* GaSb (#216), slip by 1/6[11-2] on the (111) plane, glide set, ε_xx = ε_yy = −2% with z along the slip-plane normal: HSE06 on r²SCAN geometries (remark: not checked against measurements; the cell has little or no gap) unstable stacking fault energy (relaxed only along the normal) 1213 mJ/m², fault energy after the whole slip (relaxed only along the normal) 41.7 mJ/m²
* a-SiO2 with an OH site density of 4.1 sites/nm², reaction [C5H13O2Si]* + Ru(tmm)(CO)3 → [C5H13O2Si]Ru(tmm)(CO)2* + CO (Ru(tmm)(CO)3 = tricarbonyl(trimethylenemethane)ruthenium) at a full inhibitor layer of trimethoxy(propyl)silane (bound by Si(nPr)(OMe)3 + H* → SiC5H13O2* + CH4O; 2.8 per nm²), less one molecule per cell,, 1.45 nm² supercell: rev-vdW-DF2//r²SCAN+rVV10 (remark: not checked against measurements; one patch of a glass that a learned potential made; the slab has a lower form) reaction energy (from the separated reactants to the adsorbed products) 1.03 eV, reaction energy (from the separated reactants to the separated products) 1.07 eV